We ran hybrid DFT (HSE06) on Zr on Si's site next to interstitial Na in α-quartz SiO2 (P3221) (charge 0, spin 1/2, about C1 symmetry) (remark: this charge is never the stable one) and found that its summed spin population Σρ(Na) is 0.00 electrons, its summed spin population Σρ(O) is 0.28 electrons, its summed spin population Σρ(Si) is 0.03 electrons and its summed spin population Σρ(Zr) is 0.69 electrons.